Ti4FeAl5 [P4/mmm] (on the lattice of Mn4FeAl5) was studied in r²SCAN (remark: doubtful: it relaxed to a cell whose proportions differ from the given one's by over 8%), where its D(E) averaged from about 0.2 eV below to about 0.2 eV above EF equals 0.686 states/eV per atom.
HgMg2S2Te [P3m1] (+0.5% uniaxial strain along [0001]) was studied in r²SCAN, where its V/N equals 27 A^3/atom.
Mg2Y3Al [P-3m1] was studied in GGA-PBEsol, where its formation energy from the elements equals -0.2 eV/atom.
Within LDA, HfZrIr2Co2In2 [P-4m2] (-0.8% biaxial strain in the (001) plane) is found to have a magnetization M of 0.2 μ_B/atom.
Within r²SCAN, HfZrNb4Mo2C6 [Pm] is found to have a formation energy from the elements of -0.6 eV/atom.
Within r²SCAN, NbCo2Ag [Pm-3m] is found to have an optical reflectivity at a wavelength of 589 nm of 61.27 %, an Im(ñ) at 589 nm of 4.028 and a real part of the complex refractive index at 193 nm of 1.202.
Within SevenNet-l3i5 (machine-learned potential), Sc3IrO6 [R-3] (+0.5% biaxial strain in the (0001) plane) is found to have an E_strained − E_unstrained of 0.362 meV/atom and an average of the two in-plane principal stresses (tension taken as positive) of 0.949 GPa.
Within PBEsol+DMFT, Ca3HfCrO7 [I4mm] is found to have a largest paramagnetic-state d-shell local moment at long times of 1.965 μB and a max. instantaneous d moment of 2.321 μB.